Calculated properties

We ran r2SCAN meta-GGA on ZnRu2La8 (C2/m) and found that its electrons per atom (filled shells, Zn 3d) is 9.9 and its band centre from the Fermi level (filled shells, Zn 3d) is -7.46 eV.